DFT results

Task: estimate the DFT-r2SCAN result for AlNi7Si2 [I4/mmm].
Answer: 3d-projected electron count per Ni site in the occupied bands 8.9, mean energy of the filled nickel 3d states measured from the Fermi level -2.17 eV, 3p-projected electron count per Al site in the occupied bands 2.5, mean energy of the filled aluminum 3p states measured from the Fermi level -3.99 eV, 3p-projected electron count per Si site in the occupied bands 3.1 and mean energy of the filled silicon 3p states measured from the Fermi level -4.47 eV

Q: What does DFT-r2SCAN give for GaMgYLa [F-43m]?
A: The 5d-projected electron count per La site in the occupied bands is 2.7, the mean energy of the filled lanthanum 5d states measured from the Fermi level is -1.59 eV, the 4f-projected electron count per La site in the occupied bands is 0.1, the mean energy of the filled lanthanum 4f states measured from the Fermi level is -0.87 eV, the 4d-projected electron count per Y site in the occupied bands is 2.0 and the mean energy of the filled yttrium 4d states measured from the Fermi level is -1.37 eV.

Q: What does r²SCAN+rVV10 give for PTeSe3 [P2_1/c]?
A: The 3p-projected electron count per P site in the occupied bands is 3.0, the 5s-projected electron count per Te site in the occupied bands is 1.9, the centre of gravity of the occupied Te 5s states with respect to the top of the valence band is -10.96 eV, the 5p-projected electron count per Te site in the occupied bands is 3.8, the centre of gravity of the occupied Te 5p states with respect to the top of the valence band is -2.84 eV and the 4p-projected electron count per Se site in the occupied bands is 4.3.

Q: What does r²SCAN+rVV10 give for SnPb3Te4 [P4/mmm]?
A: The 5s-projected electron count per Te site in the occupied bands is 1.8, the centre of gravity of the occupied Te 5s states with respect to the top of the valence band is -11.24 eV, the 5p-projected electron count per Te site in the occupied bands is 4.4 and the centre of gravity of the occupied Te 5p states with respect to the top of the valence band is -2.60 eV.

Q: What does r²SCAN+rVV10 give for Y6Ge3TeS2 [C2/m]?
A: The 4d-projected electron count per Y site in the occupied bands is 2.0, the 4s-projected electron count per Ge site in the occupied bands is 1.4, the mean energy of the filled germanium 4s states measured from the Fermi level is -7.83 eV, the 4p-projected electron count per Ge site in the occupied bands is 3.2, the mean energy of the filled germanium 4p states measured from the Fermi level is -1.38 eV and the 5s-projected electron count per Te site in the occupied bands is 1.6.

Task: estimate the DFT-r2SCAN result for HfIn2CaO6 [R3].
Answer: 2p-projected electron count per O site in the occupied bands 5.0 and centre of gravity of the occupied O 2p states with respect to the top of the valence band -1.59 eV

Task: estimate the DFT-r2SCAN result for CdP2 [I4122].
Answer: 4d-projected electron count per Cd site in the occupied bands 10, centre of gravity of the occupied Cd 4d states with respect to the top of the valence band -8.60 eV, 3p-projected electron count per P site in the occupied bands 3.8 and centre of gravity of the occupied P 3p states with respect to the top of the valence band -3.40 eV

Q: What does DFT-r2SCAN give for Ir3RuFe [C2/m]?
A: The 3d-projected electron count per Fe site in the occupied bands is 6.6, the mean energy of the filled iron 3d states measured from the Fermi level is -3.23 eV, the 4d-projected electron count per Ru site in the occupied bands is 7.2, the mean energy of the filled ruthenium 4d states measured from the Fermi level is -3.48 eV, the 5d-projected electron count per Ir site in the occupied bands is 7.9 and the mean energy of the filled iridium 5d states measured from the Fermi level is -3.98 eV.

Q: What does DFT-r2SCAN give for Tl3SbO7 [Cmcm]?
A: The 5p-projected electron count per Sb site in the occupied bands is 1.1, the mean energy of the filled antimony 5p states measured from the Fermi level is -4.51 eV, the 2p-projected electron count per O site in the occupied bands is 4.9 and the mean energy of the filled oxygen 2p states measured from the Fermi level is -2.36 eV.

Task: estimate the DFT-r2SCAN result for BaSr4Nb5O15 [P4/mmm].
Answer: 5p-projected electron count per Ba site in the occupied bands 5.9, mean energy of the filled barium 5p states measured from the Fermi level -14.27 eV, 4d-projected electron count per Nb site in the occupied bands 3.0, mean energy of the filled niobium 4d states measured from the Fermi level -5.50 eV, 2p-projected electron count per O site in the occupied bands 5.0 and mean energy of the filled oxygen 2p states measured from the Fermi level -6.08 eV

Task: estimate the DFT-r2SCAN result for CuZr2Sb [P2_1/m].
Answer: 5p-projected electron count per Sb site in the occupied bands 3.8 and mean energy of the filled antimony 5p states measured from the Fermi level -3.70 eV

Task: estimate the DFT-r2SCAN result for Ti2Fe3Al [P4/mmm].
Answer: 3d-projected electron count per Ti site in the occupied bands 2.9, mean energy of the filled titanium 3d states measured from the Fermi level -1.88 eV, 3d-projected electron count per Fe site in the occupied bands 7.0, mean energy of the filled iron 3d states measured from the Fermi level -1.32 eV, 3p-projected electron count per Al site in the occupied bands 2.4 and mean energy of the filled aluminum 3p states measured from the Fermi level -3.35 eV